Simulation summary

Compound & Space group & System & Functional & Result \\
\hline
hafnium manganese silicide HfMnSi & Pnma, #62 & (210)-oriented surface & r²SCAN & surface energy 1.98 J/m2 \\
B4BiO12Sc3 & R32, #155 & (01-12)-oriented surface & r²SCAN & surface energy 1.10 J/m2 \\
As15MoTc7Te & Pm, #6 & - & optB88-vdW & formation energy -0.13 eV/atom \\
Na5O2(OH) & Cmc21 & - & r2SCAN, of the electrons alone, at long wavelengths & refractive index 1.619; birefringence 0.014 \\
cesium lithium titanium arsenide CsLiTiAs2 & I-4m2, #119 & - & HSE06 & computed band gap 1.22 eV \\
manganese arsenide Mn7As8 & Fm-3m, #225 & - & r²SCAN & net magnetic moment 1.69 μB/atom \\
Sr3Al2O6 & I4/mmm & - & r2SCAN, without spin-orbit coupling, over all directions & mean electron effective mass 0.68 m_e \\
LaWN3 (lanthanum tungsten nitride) & C2/c, #15 & (22-1)-oriented surface & r²SCAN & surface energy 1.21 J/m2 \\
GeISbTe2 & R-3m, #166 & - & r2SCAN+rVV10 & volume 32.4 Å³/atom \\
strontium indium tantalum oxide Sr2In2Ta3O10 & I4/mmm, #139 & (001)-oriented surface & r2SCAN+rVV10 & work function 3.19 eV \\
bismuth gallium oxide Bi3Ga5O12 & Ia-3d, #230 & - & r²SCAN & volume 12.3 Å³/atom \\
TaW3Ir4 intermetallic & Pmm2, #25 & slab: large & r²SCAN & adsorption energy of H2O less that of NH3 by r2SCAN 0.53 eV \\